First-principles data

monoclinic O2Zr, Sn(Zr), charge +1, spin 1/2, about C1 symmetry, nucleus: Zr with 7 O at 2.05 to 2.27 Å, 2.27 Å from the atom with the most spin | HSE06 hybrid DFT (remark: the isotropic part is numerically unsure by about 3 MHz; the isotropic part lacks core polarization) | isotropic ⁹¹Zr hyperfine coupling a 8.94 MHz
HfZrO4 [Pc], Si on Hf's site, polar orthorhombic phase, Hf and Zr in alternate (001) planes, charge +1, spin 1/2, about C1 symmetry, nucleus: Zr with 7 O at 2.03 to 2.27 Å, 3.73 Å from the atom with the most spin | DD-PBE0 on HSE06 geometries (remark: the isotropic part is numerically unsure by about 3 MHz; the isotropic part lacks core polarization) | isotropic ⁹¹Zr hyperfine coupling a 2.10 MHz